TaB2 (P6/mmm), Re migration by the interstitial mechanism | r2SCAN meta-GGA | magnetic moment of Re (in the lowest state) 0 μB | relaxation volume (in the lowest state) 27.7 Å³ | shortest Re-B distance (in the lowest state) 1.99 Å